Computed values

aqueous C10H14N2O8²⁻, singlet, protonated at amine N ×2; ligand, in any protonation state: ethylenediaminetetraacetate by ωB97M-V/SMD//B3LYP-D4 with no outer waters → intrinsic atomic orbital charge on the most negative donor atom -0.76 e, intrinsic atomic orbital charge on the most positive H 0.339 e
aqueous C5H12NO2S⁺, singlet, protonated at amine N and carboxyl O; ligand, in any protonation state: L-methioninate by ωB97M-V/SMD//B3LYP-D4 with no outer waters → intrinsic atomic orbital charge on the most negative donor atom -0.57 e, intrinsic atomic orbital charge on the most positive H 0.440 e
aqueous-phase C₃H₄O₄, singlet, protonated at carboxyl O ×2; ligand, in any protonation state: malonate by ωB97M-V/SMD//B3LYP-D4 with no outer waters → intrinsic atomic orbital charge on the most negative donor atom -0.59 e, intrinsic atomic orbital charge on the most positive H 0.434 e
aqueous-phase C₆H₉N₃O₂, singlet, protonated at amine N and ring N; ligand, in any protonation state: L-histidinate by ωB97M-V/SMD//B3LYP-D4 with no outer waters → intrinsic atomic orbital charge on the most negative donor atom -0.76 e, intrinsic atomic orbital charge on the most positive H 0.378 e